DFT results

MgO (Fm-3m), recoiling O atom, bonded to 6 Mg, 184-atom cell at 0 K, kicked along [-0.38 0.53 1], 33° from pointing at a bonded neighbour, on a line that passes 1.1 Å from the Mg atom 1.8 Å ahead, one trajectory after a recoil of 35.7 eV by DFT (r2SCAN) (remark: not checked against measurements) -> energy stored in the relaxed damage 10.05 eV